First-principles data

## perovskite KCoF3
r2SCAN+U results
C11: 150 GPa
C12: 48.2 GPa
C44: 33.3 GPa